DFT results

[PBEsol on HSE06 geometries] ZnO, Li_Zn-S_O associate, spin-1/2 center with charge 0, near-Cs symmetry (remark: this charge is never the stable one): integrated spin density summed over all Li sites = 0.01 electrons, integrated spin density summed over all O sites = 0.53 electrons, integrated spin density summed over all S sites = 0.30 electrons, integrated spin density summed over all Zn sites = 0.15 electrons